Computed values

Compound	Symmetry	Case	Method	Computed electronic band gap [eV]	experiment
orthorhombic Co3Cu6TiZr2	Fmmm	-	DFT (r2SCAN)	0.00	-
orthorhombic C6H11AuCl2S3	P212121	-	DD-RSH-CAM	6.29	-
AsSe	Cmc21	at 4.5 GPa	HSE12s	0.00	AsSe (amorphous) at ambient pressure: optical gap 1.55 eV (298 K, glass; edge at 15% transmission, 0.178 cm thick (absorption about 8 cm-1), optical transmission)
trigonal Al4As2NP	P3m1	-	DFT (PBEsol)	0.00	-
WTaCo8Al2	P3m1	-	HISS	0.00	-
Mg2NiSe4	Imma	-	hybrid DFT (HSE06)	0.00	-
trigonal CuH6IrLi2	P-3m1	-	DFT (r2SCAN)	1.24	-
tetragonal Np2S5	P42/nmc	-	rVV10	0.00	-
orthorhombic CdCo6Cu2Si3	Cmmm	-	hybrid DFT (HSE06)	0.00	-
MgZn3S3Te	P3m1	+2.25% shear strain between [0001] and [1-100]	SCAN	0.73	-
monoclinic C8Hf2Ta3W3	P2/m	on the lattice of Cr3Hf2Ta3C8	HSE12s	0.00	-
monoclinic C6N6S3	P21	-	HSE06+D3(BJ)	1.90	-
AgHF2	P63/mmc	+2.4% biaxial strain in the (0001) plane	HISS	4.66	-
rhombohedral CoNi3O8Sr	R-3m	-	DFT (r2SCAN)	0.00	-
tetragonal HfZn5Zr4	P4/mmm	-	DFT (LDA)	0.00	-
cubic methane	I-43m	-	HSE06+D3	9.45	-
monoclinic C4H9NO4Se	Pc	at 3 GPa	EV93	3.88	-
rhombohedral Al2AsB2N3	R3m	-	DFT (r2SCAN)	0.00	-
tetragonal Ba2GeO6Ta	P4/mmm	on the lattice of Ba2TaSnO6	LAK	0.00	-
tetragonal NbSnTi2	P42/mmc	-	DFT (r2SCAN)	0.00	-
trigonal AlGa7N4P4	P3m1	+3.38% shear strain between [0001] and [11-20]	DFT (LDA)	0.00	-
orthorhombic Co3MoW2	Pmm2	-	DFT (r2SCAN)	0.00	-
gamma-molybdenum monocarbide	P-6m2	+1.8% shear strain between [0001] and [11-20]	DFT (PBEsol)	0.00	unstrained MoC (phase not stated): band gap 0 eV (a metal, no gap)
hcp Ru	P63/mmc	+0.75% uniaxial strain along [11-20]	DFT (LDA)	0.00	unstrained Ru (hexagonal, P63/mmc): band gap 0 eV (a metal, no gap)
cubic CeInNi2	Fm-3m	-	hybrid DFT (HSE06)	0.00	-
MoO6W	-	ultrathin sheet	LDA+U	1.22	-
rhombohedral GeSbScSe4	R3m	-	r²SCAN+rVV10	0.28	-
orthorhombic CCo4N	Fdd2	-	hybrid DFT (HSE06)	0.00	-
orthorhombic AsSb2SeY4	Cmmm	-	hybrid DFT (HSE06)	0.00	-
monoclinic Cu2FrLiNa2P2	C2/m	-	DFT (r2SCAN)	0.91	-
orthorhombic GePdRu3Si2Zr2	Amm2	-	SCAN	0.00	-
orthorhombic calcium zirconate	-	-1.6% uniaxial strain along [010]	hybrid DFT (HSE06)	5.55	-